Calculated properties

r2SCAN meta-GGA run on ScHf3N4 in #221, H_i center finished: binding energy of one added H atom = -1.53 eV, volume that one added H atom takes up = 3.3 Å³, change of the cell's net moment with one H atom added = 0.00 μB
r2SCAN meta-GGA run on Ta2MoC3 in Immm finished: shear modulus = 204 GPa, Young's modulus = 511 GPa
r2SCAN meta-GGA run on Hf2Zr2Hg2C3 in #164 finished: formation energy = -0.81 eV per atom
r2SCAN+rVV10 run on magnesium gallate(0001) slab in #164 finished: ionization potential = 6.56 eV